DFT results

1. rhombohedral Ti7C3 (#166): r²SCAN uncompensated moment m_net per magnetic atom produced by 1% strain 0.00 Bohr magnetons, magnetization μ₀M produced by 1% strain 0 mT, energy gain of the unstrained magnetic order over the lowest-energy collinear order 0.0 meV per magnetic atom